{"formula": "KFeO2", "sg": "No. 146", "case": "transition: Néel", "xc": "r²SCAN linear response", "Curie-Weiss temperature by linear response [K]": -1567}